{"formula": "amorphous InGaZnO₄ (a-InGaZnO₄)", "case": "O atom (bonded to 2 In, 1 Ga and 1 Zn; to 3 In and 1 Ga without the defect; 2.97 Å from the defect) at an O vacancy holding one H (charge +1; as H on metal; the missing O was bonded to 1 In, 2 Ga and 1 Zn; nearest metals Zn at 2.0 Å, Ga at 2.2 Å, In at 2.3 Å, Zn at 3.3 Å and Ga at 3.4 Å)", "xc": "LAK on r2SCAN geometries", "remark": "such values missed their lab check; a learned potential made the glass; includes a lasting rearrangement of the glass", "quadrupole coupling C_Q of ¹⁷O [MHz]": -3.96}